First-principles data

Ra2ZnTeO6 in Fm-3m by r2SCAN meta-GGA => highest NQR line (O) 2.60 MHz
CuPd2S4 in Cmmm by r2SCAN meta-GGA => mean Bader charge (Cu) 0.61 e, mean Bader charge (Pd) 0.57 e, mean Bader charge (S) -0.44 e
CaMg2Sn3 in Cmmm by r2SCAN meta-GGA => electrons per atom (filled shells, Sn 5s) 1.7, band centre from the Fermi level (filled shells, Sn 5s) -7.16 eV, electrons per atom (filled shells, Sn 5p) 3.3, band centre from the Fermi level (filled shells, Sn 5p) -2.63 eV
CsLiTlI3 in Cmcm by r²SCAN+rVV10 => energy above hull 27 meV/atom, cohesive energy 2.79 eV/atom, density 4.73 g/cm³, formation energy with spin-orbit coupling -1.234 eV/atom
BaRhGa2 in Cmcm by r2SCAN meta-GGA => electrons per atom (filled shells, Ba 5p) 5.9, band centre from the Fermi level (filled shells, Ba 5p) -13.79 eV, electrons per atom (filled shells, Rh 4d) 8.5, band centre from the Fermi level (filled shells, Rh 4d) -2.37 eV, electrons per atom (filled shells, Ga 4s) 1.2, band centre from the Fermi level (filled shells, Ga 4s) -6.45 eV
orthorhombic PrScO3 by r2SCAN meta-GGA => elastic constant (C44) 90.4 GPa, elastic constant (C55) 85.4 GPa, elastic constant (C66) 105 GPa
Eu3Mn2CmO8 in Amm2 by r²SCAN+U => nearest neighbours (Mn–O) 1.89 Å, nearest neighbours (Cm–O) 2.27 Å, nearest neighbours (Eu–O) 2.31 Å
MgAu4Al3 in I4/mmm by r2SCAN meta-GGA (remark: metallic, and in good metals electrons carry most of the heat) => bulk over shear modulus 6.13, longitudinal sound speed 3.67 km/s, transverse sound speed 1.34 km/s, mean sound speed 1.52 km/s, Debye temperature 179 K, minimum lattice thermal conductivity 0.55 W/(m K)